1. MgZnO$_2$ (P3m1), ordering with P3m1 symmetry, 25% of pairs unlike: rigid-ion Morse (force field) energy relative to the P3m1 ordering with 38% unlike pairs 0.126 meV atom⁻¹